A (0001)-oriented surface of 2H-tungsten disulphide (outermost layer S, subsurface W) was studied in r2SCAN+rVV10, where its energy per unit area to cleave the crystal equals 24.1 meV/Å^2 and its direction-averaged surface stress (tensile positive) equals 0.0 N/m. Within r2SCAN+rVV10, a (0001)-oriented surface of In₂VTe₄ (P3̄m1) (outermost layer Te, subsurface In) is found to have an energy per unit area to cleave the crystal of 15.7 meV/Å^2 and a direction-averaged surface stress (tensile positive) of 0.0 N/m. Within r2SCAN+rVV10, a (0001)-oriented surface of Pt₂Se₃ (R3̄m) (outermost layer Se, subsurface Pt, Se and Se) is found to have an energy per unit area to cleave the crystal of 27.8 meV/Å^2 and a direction-averaged surface stress (tensile positive) of 0.7 N/m. A (0001)-oriented surface of Ge₃As₂Se₆ (R3̄m) (outermost layer Se, subsurface As) was studied in r2SCAN+rVV10, where its energy per unit area to cleave the crystal equals 20.6 meV/Å^2 and its direction-averaged surface stress (tensile positive) equals 0.1 N/m. The (001) surface of GeAsP (P21) (ending in As over P) was studied in r2SCAN+rVV10, where its energy per unit area to cleave the crystal equals 27.9 meV/Å^2 and its direction-averaged surface stress (tensile positive) equals 0.4 N/m. The (001) surface of MnFeTe2 (P-4m2) (ending in Te over MnFe) was studied in r2SCAN+rVV10, where its energy per unit area to cleave the crystal equals 20.6 meV/Å^2 and its direction-averaged surface stress (tensile positive) equals 0.0 N/m. Within r2SCAN+rVV10, a (0001)-oriented surface of InGeSe₃ (P3̄1m) (outermost layer 3 Se, subsurface Ge) is found to have an energy per unit area to cleave the crystal of 17.6 meV/Å^2 and a direction-averaged surface stress (tensile positive) of 0.0 N/m. Within r2SCAN+rVV10, a (0001)-oriented surface of Bi₂Se₂S (R3̄m) (outermost layer Se, subsurface Bi) is found to have an energy per unit area to cleave the crystal of 18.9 meV/Å^2 and a direction-averaged surface stress (tensile positive) of 0.1 N/m.